## Lu2CrO6 (space group I-42m)
r²SCAN results
volume: 12.8 Å³ per atom